Simulation summary

the gas-phase silylation MoO2Cl2 + SiH4 → MoO2(SiH3)Cl + HCl was studied in ωB97M-V//ωB97X-D3(BJ) (remark: not checked against measurements), where its enthalpic barrier at 298 K from infinitely separated reactants along the singlet reaction path equals 166.3 kJ mol⁻¹.

the gas-phase reaction Ru(tmm)(CO)2 + HOSiH2OSiH2OH → RuH(OSiH2OSiH2OH)(tmm)(CO)2 (second reactant: a molecular model of a pair of neighbouring silanols; surface modeled: silica; tmm: trimethylenemethane) was studied in ωB97M-V//ωB97X-D3(BJ) (remark: not checked against measurements; the saddle lies below the product; a proton relay through the neighboring OH wasn't searched, and can be far lower), where its enthalpic barrier at 298 K from infinitely separated reactants along the singlet reaction path equals 68.7 kJ mol⁻¹.

Within RPBE//PBE0-D3(BJ), the gas-phase reaction SiH3N(CH3)2 → HN(CH3)2 + SiH2 (remark: the same calculation in ωB97M-V missed its lab check on main-group barriers; the saddle lies below the separated products) is found to have a ΔH‡(298 K), single step of 240.2 kJ mol⁻¹.

Within ωB97M(2)//PBE0-D3(BJ), the gas-phase reaction SiCl3OCH3 → SiHCl3 + HCHO (remark: the same calculation in ωB97M-V missed its lab check on main-group barriers) is found to have a ΔH‡(298 K), single step of 343.5 kJ mol⁻¹.

the gas-phase reaction Ge(OiPr)4 + HF → GeF(OiPr)3 + iPrOH was studied in r2SCAN-D4//PBE0-D3(BJ) (remark: not checked against measurements; the barrier from the reactants' complex may be much higher), where its one-step activation enthalpy at 298 K relative to the separated reactants equals 8.5 kJ mol⁻¹.

the gas-phase reaction SiCl3(CH2CH2CH3) + Si(NH2)(OSiH3)3 → Si(OSiH3)3(NHSiCl2(CH2CH2CH3)) + HCl (second reactant: a molecular model of an amino group on oxide; surface modeled: silicon oxynitride) was studied in PBE0-D3(BJ)//ωB97X-D3(BJ) (remark: not checked against measurements), where its enthalpic barrier at 298 K from infinitely separated reactants along the singlet reaction path equals 41.7 kJ mol⁻¹.

the gas-phase reaction AlH3 + NH3 → AlH2(NH2) + H2 was studied in r2SCAN-D4//PBE0-D3(BJ) (remark: not checked against measurements; the barrier from the reactants' complex may be much higher), where its one-step activation enthalpy at 298 K relative to the separated reactants equals -20.4 kJ mol⁻¹.

the gas-phase reaction cyclo[C(CH(CH3)2)CH2CH2CH(CH3)CH2CH] → cyclo[C(CH(CH3)2)CHCH2CH(CH3)CHCH] + H2 was studied in ωB97M(2)//PBE0-D3(BJ) (remark: the same calculation in ωB97M-V missed its lab check on main-group barriers), where its ΔH‡(298 K), single step equals 264.3 kJ mol⁻¹.

Within r2SCAN-D4//ωB97X-D3(BJ), the gas-phase ligand exchange SiH(CH3)3 + Al(CH3)3 → Si(CH3)4 + AlH(CH3)2 (remark: not checked against measurements) is found to have an enthalpic barrier at 298 K from infinitely separated reactants along the singlet reaction path of 78.9 kJ mol⁻¹.

Within PBE0-D3(BJ), the gas-phase reaction SnH3(OMe) → SnH2 + MeOH (remark: not checked against measurements) is found to have a one-step activation enthalpy at 298 K of 183.9 kJ mol⁻¹ and a one-step activation entropy at 298 K and 1 bar of 2 J/(mol K).

the gas-phase ligand exchange SiH3N(CH3)2 + AlH(CH3)2 → SiH4 + Al(N(CH3)2)(CH3)2 was studied in ωB97M-V//ωB97X-D3(BJ) (remark: not checked against measurements), where its enthalpic barrier at 298 K from infinitely separated reactants along the singlet reaction path equals -45.8 kJ mol⁻¹.

the gas-phase protolysis MoH2Cp2 + HCl → MoH2CpCl + CpH was studied in PBE0-D3(BJ)//ωB97X-D3(BJ) (remark: the same calculation in ωB97M-V missed its lab check on activation energies; the saddle lies below the separated products), where its enthalpic barrier at 298 K from infinitely separated reactants along the singlet reaction path equals 105.9 kJ mol⁻¹.

Within PW6B95-D3(BJ)//ωB97X-D3(BJ), the gas-phase protolysis Rh(CH2CHCH2)3 + H2O2 → Rh(CH2CHCH2)2(OOH) + CH3CHCH2 (remark: the same calculation in ωB97M-V missed its lab check on activation energies) is found to have an enthalpic barrier at 298 K from infinitely separated reactants along the singlet reaction path of 41.5 kJ mol⁻¹.

Within CCSD(T)//PBE0-D3(BJ), the gas-phase reaction TaF4(NMe2) → TaHF4 + MeN=CH2 (remark: not checked against measurements; the saddle lies below the separated products) is found to have a one-step activation enthalpy at 298 K of 188.2 kJ mol⁻¹.

Within optB88-vdW//PBE0-D3(BJ), the gas-phase reaction NH2CH2CH2NH2 → CH2CHNH2 + NH3 (remark: the same calculation in ωB97M-V missed its lab check on main-group barriers) is found to have a ΔH‡(298 K), single step of 270.4 kJ mol⁻¹.

the gas-phase reaction SeI2 + NH3 → SeI(NH2) + HI was studied in CCSD(T)//PBE0-D3(BJ) (remark: not checked against measurements; the barrier from the reactants' complex may be much higher), where its one-step activation enthalpy at 298 K relative to the separated reactants equals 68.0 kJ mol⁻¹.

Within ωB97M-V//PBE0-D3(BJ), the gas-phase reaction InCl2(NHMe) → InHCl2 + HN=CH2 (remark: not checked against measurements) is found to have a one-step activation enthalpy at 298 K of 164.0 kJ mol⁻¹, a GTS − G_reactants at 298 K and 1 bar, single step of 168 kJ mol⁻¹, a GTS − G_reactants at 500 K and 1 bar, single step of 170 kJ mol⁻¹ and a GTS − G_reactants at 700 K and 1 bar, single step of 171 kJ mol⁻¹.

Within ωB97M-V//ωB97X-D3(BJ), the gas-phase abstraction Ta((CH3)3CN)(N(CH3)2)3 + H → Ta(CH3C(CH2)(CH3)N)(N(CH3)2)3 + H2 (remark: this method missed its lab check on activation energies) is found to have an activation enthalpy at 298 K relative to the separated reactants on the doublet surface of 41.2 kJ mol⁻¹.

Within r2SCAN-D4//PBE0-D3(BJ), the gas-phase reaction IrCp(chd) + H2 → IrH(chd) + CpH (chd: 1,3-cyclohexadiene) (remark: not checked against measurements; the saddle lies below the separated products; oxidative addition wasn't searched) is found to have a one-step activation enthalpy at 298 K relative to the separated reactants of 125.5 kJ mol⁻¹.

the gas-phase reaction SiH3N(C(CH3)(NCH3))(CH3) → HMe-amd + SiH2 (HMe-amd: N,N'-dimethylacetamidine) was studied in rev-vdW-DF2//PBE0-D3(BJ) (remark: the same calculation in ωB97M-V missed its lab check on main-group barriers; the saddle lies below the separated products), where its ΔH‡(298 K), single step equals 114.7 kJ mol⁻¹.

the gas-phase reaction MoCl5 + SiH(OSiH3)3 → Mo(Si(OSiH3)3)Cl4 + HCl (second reactant: a molecular model of a hydride; surface modeled: silica) was studied in ωB97M-V//ωB97X-D3(BJ) (remark: not checked against measurements; another of the model's groups binds in the highest saddle, which may lie too low), where its activation enthalpy at 298 K relative to the separated reactants on the doublet surface equals 53.7 kJ mol⁻¹.

Within ωB97M(2)//PBE0-D3(BJ), the gas-phase reaction cyclo[CH2CH2CH2CHCH] → CpH + H2 (remark: the same calculation in ωB97M-V missed its lab check on main-group barriers) is found to have a ΔH‡(298 K), single step of 244.7 kJ mol⁻¹.

the gas-phase reaction LaCp3 + H2O → LaCp2(OH) + CpH was studied in ωB97M-V//PBE0-D3(BJ) (remark: not checked against measurements; the saddle lies below the separated products; the barrier from the reactants' complex may be much higher), where its one-step activation enthalpy at 298 K relative to the separated reactants equals 33.9 kJ mol⁻¹, its Gibbs free energy of activation at 298 K and 1 bar (one step, relative to separated reactants) equals 74 kJ mol⁻¹, its Gibbs free energy of activation at 500 K and 1 bar (one step, relative to separated reactants) equals 102 kJ mol⁻¹ and its Gibbs free energy of activation at 700 K and 1 bar (one step, relative to separated reactants) equals 129 kJ mol⁻¹.

Within CCSD(T)//PBE0-D3(BJ), the gas-phase reaction AlH(CH3)2 → Al(CH3) + CH4 (remark: the same calculation in ωB97M-V missed its lab check on main-group barriers) is found to have a ΔH‡(298 K), single step of 305.9 kJ mol⁻¹.